[SG4] Sc2Ni6Si (space group P-3m1), (0001) surface, 21.2 Å film: work function = 4.56 eV
[PBEsol] InVO4, (001) film, about 7 Å thick, with Se for the outermost O: work function = 4.91 eV
[r2SCAN+rVV10] Ni2InGa2 (space group P-3m1, No. 164), (10-10) surface, 11.0 Å thick layer: work function = 4.82 eV
[PBEsol] Mo2GaB (space group P63/mmc), (11-20) surface, 6.2 Å film: work function = 4.18 eV
[PBEsol] SrRhGa (space group P4/nmm), (100) surface, 17.4 Å film: work function = 3.03 eV
[r2SCAN+SOC] La2Ir (space group P-3m1, No. 164), (10-10) surface, 7.3 Å thick layer: work function = 2.52 eV
[r2SCAN+SOC] V5Mo7 (space group C2/m, No. 12), (100) surface, 19.4 Å thick layer: work function = 4.63 eV
[r2SCAN+SOC] Ti5NbRu6 (space group Immm, No. 71), (001) surface, 19.5 Å thick layer: work function = 4.51 eV
[MS1] Ir4Rh5 (space group I4/mmm, No. 139), (110) surface, 11.4 Å thick layer: work function = 5.47 eV
[r2SCAN] Rh3Ni7 (space group C2/m), (110) surface, 13.8 Å film (remark: doubtful): work function = 4.68 eV
[rMS-RPBEl] MgPdGa (space group I4mm, No. 107), (100) surface, 6.5 Å thick layer: work function = 3.62 eV
[MGGAC] NiAuIn2, (11-20) thin film, ca. 8 Å thick, outermost indium exchanged for tin: work function = 4.66 eV
[HSE06] Zr2PdH2 (space group I4/mmm, No. 139), (100) surface, 7.9 Å thick layer: work function = 3.87 eV
[r2SCAN+D3(BJ)] Sr2IrO3 (space group Immm, No. 71), (100) surface, 7.3 Å thick layer: work function = 2.35 eV
[r2SCAN] AuCu3-type YbIn3, (111) surface, 10.5 Å thick layer: work function = 3.87 eV
[r2SCAN] SrAgBi (space group R-3m, No. 166), (11-20) surface, 7.5 Å thick layer: work function = 3.73 eV